Simulation summary

Compound & Space group & Functional & Remark & Result \\
\hline
SnHf$_2$SiO$_8$ & Cmmm, orthorhombic & DFT-r2SCAN & - & hole effective mass m$_h$* harmonically averaged over directions 1.834 mₑ; G$_{VRH}$ 124.0 GPa; VRH Young's modulus 317.6 GPa; Poisson's ratio (Voigt–Reuss–Hill average) 0.281; longitudinal wave velocity of the polycrystalline aggregate 7.193 km/s \\
Zn$_2$GeSiN$_4$ & I$\bar{4}$2m, tetragonal & DFT-PBEsol & - & hole effective mass m$_h$* harmonically averaged over directions 1.224 mₑ; G$_{VRH}$ 107.3 GPa; VRH Young's modulus 273.1 GPa; elastic stiffness constant C$_{11}$ 284.5 GPa; elastic stiffness constant C$_{12}$ 169.0 GPa \\
CsLi$_2$As & R$\bar{3}$m, rhombohedral & DFT (LDA) & - & hole effective mass m$_h$* harmonically averaged over directions 0.337 mₑ \\
CsRhTe$_2$ & R$\bar{3}$m, rhombohedral & TM & - & hole effective mass m$_h$* harmonically averaged over directions 0.417 mₑ \\
ordered SnS$_{1.25}$Se$_{0.75}$ & P3m1, trigonal & BEEF-vdW & doubtful: it relaxed to a cell whose proportions differ from the given one's by over 8% & hole effective mass m$_h$* harmonically averaged over directions 0.751 mₑ \\
ordered BaS$_{0.75}$Se$_{0.25}$ & Pm$\bar{3}$m, cubic & SCAN+rVV10 & - & hole effective mass m$_h$* harmonically averaged over directions 0.567 mₑ \\
Cs$_4$Sn$_4$BrCl$_{11}$ & Pm, monoclinic & DFT-HSE06 & doubtful & hole effective mass m$_h$* harmonically averaged over directions 3.754 mₑ \\
InAl4Sb5 & I-4m2 & r²SCAN+D3(BJ) & - & hole effective mass m$_h$* harmonically averaged over directions 0.191 mₑ \\
Cs$_3$RbCu$_2$As$_2$ & Pm, monoclinic & vdW-DF2 & - & hole effective mass m$_h$* harmonically averaged over directions 1.131 mₑ \\
Sc$_2$InYN$_4$ & P4mm, tetragonal & DFT (LDA) & doubtful: the gap is so narrow that the bands may be inverted & hole effective mass m$_h$* harmonically averaged over directions 0.400 mₑ \\
BaCaBeSb$_2$ & Cmc2$_1$, orthorhombic & DFT-r2SCAN & - & hole effective mass m$_h$* harmonically averaged over directions 0.313 mₑ \\
LuAuO$_2$ & R$\bar{3}$m, rhombohedral & DFT-PBEsol & doubtful: two programs disagree under PBEsol & hole effective mass m$_h$* harmonically averaged over directions 0.459 mₑ \\
YClBr$_2$ & C2/m, monoclinic & rVV10 & - & hole effective mass m$_h$* harmonically averaged over directions 1.364 mₑ; G$_{VRH}$ 5.97 GPa; VRH Young's modulus 15.43 GPa; Poisson's ratio (Voigt–Reuss–Hill average) 0.293 \\
Mg$_3$HfTi$_2$N$_6$ & C2/m, monoclinic & mBEEF & - & hole effective mass m$_h$* harmonically averaged over directions 0.443 mₑ \\
CsKNa2Se2 & P4mm & DFT-r2SCAN & - & hole effective mass m$_h$* harmonically averaged over directions 1.246 mₑ \\
Ba$_2$Y$_2$Ag$_2$SeS$_5$ & Cm, monoclinic & r²SCAN+SOC & doubtful & hole effective mass m$_h$* harmonically averaged over directions 0.584 mₑ \\
CaHP & Pnma & DFT-r2SCAN & - & hole effective mass m$_h$* harmonically averaged over directions 0.356 mₑ \\
LiCaAs & P4/nmm, tetragonal & WC & doubtful & hole effective mass m$_h$* harmonically averaged over directions 1.179 mₑ \\
Cs$_2$Li$_2$SnO$_4$ & C2/m, monoclinic & DFT-PBEsol & - & hole effective mass m$_h$* harmonically averaged over directions 1.727 mₑ; G$_{VRH}$ 35.07 GPa; VRH Young's modulus 89.38 GPa; Poisson's ratio (Voigt–Reuss–Hill average) 0.274; longitudinal wave velocity of the polycrystalline aggregate 4.419 km/s \\
Sr$_2$SeH$_2$ & I4/mmm, tetragonal & DFT-PBEsol & doubtful & hole effective mass m$_h$* harmonically averaged over directions 0.888 mₑ \\
KIrTe2 & P-3m1 & r²SCAN+D3(BJ)-ATM & - & hole effective mass m$_h$* harmonically averaged over directions 1.230 mₑ \\
AuCuGa$_2$O$_4$ & P$\bar{6}$m2, hexagonal & TASK & - & hole effective mass m$_h$* harmonically averaged over directions 0.477 mₑ \\
Sn$_5$SiO$_{12}$ & Cm, monoclinic & DFT-r2SCAN & doubtful & hole effective mass m$_h$* harmonically averaged over directions 4.778 mₑ \\
SrSnP$_2$O$_8$ & P$\bar{3}$, trigonal & DFT-r2SCAN & - & hole effective mass m$_h$* harmonically averaged over directions 1.919 mₑ \\
InAl5AsSb5 & P3m1 & DFT-r2SCAN & - & hole effective mass m$_h$* harmonically averaged over directions 0.186 mₑ \\
Al2STeSe & Cc & SCAN+rVV10 & doubtful & hole effective mass m$_h$* harmonically averaged over directions 1.396 mₑ \\
BaP2O6 & P-31m & r²SCAN+D4 & doubtful & hole effective mass m$_h$* harmonically averaged over directions 7.868 mₑ \\
BaSrCa2O2Te2 & P3m1 & r²SCAN+D3(BJ) & - & hole effective mass m$_h$* harmonically averaged over directions 0.845 mₑ \\
Sr2CdO2ClBr & I4mm & MS1 & - & hole effective mass m$_h$* harmonically averaged over directions 0.611 mₑ \\
LiMgBi & R$\bar{3}$m, rhombohedral & AM05 & - & hole effective mass m$_h$* harmonically averaged over directions 0.134 mₑ \\
Na$_2$YAgI$_5$Br & P1, triclinic & DFT-HSE06 & doubtful & hole effective mass m$_h$* harmonically averaged over directions 0.819 mₑ \\
Rb$_2$SrCd$_2$S$_4$ & C2/m, monoclinic & r²SCAN+D3(BJ) & doubtful & hole effective mass m$_h$* harmonically averaged over directions 1.116 mₑ \\